We ran r2SCAN with HSE06's shift on amorphous As38Ge32Te30 (remark: a learned potential made the glass) and found that its n(1550 nm) is 4.305.